Simulation summary

Compound & System & Method & Remark & Core-level Zn 2p3/2 binding-energy shift (relative to the substrate's own line) [eV] & Initial-state part of the Zn 2p3/2 shift (relative to the substrate's own line) [eV] \\
\hline
hydroxylated wurtzite ZnO(0001) (5.6 bridging OH/nm²) & surface Zn atom (bonded to 3 O, and to N of the adsorbate; 1.3 Å below the adsorbate-free surface's top heavy atom; one of 3 alike) beside the adsorbed product of the step OH* + N2H4 → NHNH2* + H2O, at a coverage of 0.92/nm² & r2SCAN ΔSCF on r2SCAN+rVV10 geometries & the slab has an unscreened polarization field; the slab's own field lowers the top's lines by roughly 0.2 eV against the substrate's; the product may have lower forms & 0.16 & 0.10 \\